Calculated properties

Task: estimate the r2SCAN+D4 result for tetradymite-type Sb2Te2Se.
Answer: net magnetization 0.0 μB per atom

Task: estimate the r2SCAN meta-GGA result for Bi2O2(NO2)Cl (Cmm2).
Answer: net magnetization 0.0 μB per atom

Task: estimate the PBE+U result for CaFeO3 (Pnma).
Answer: net magnetization 0.8 μB per atom

Q: What does r2SCANh give for CsTaN2 (I-42d)?
A: The net magnetization is 0.0 μB per atom.